Calculations on a two-dimensional (2D) nanosheet of V2MoSe6 (C2/m) (1 layer) with r2SCAN (remark: doubtful: the average over energy may be far from the value at the Fermi level itself, and can even change the other way) yield an electronic DOS in a window of about ±0.2 eV centered on the Fermi energy of 0.298 states/eV per atom.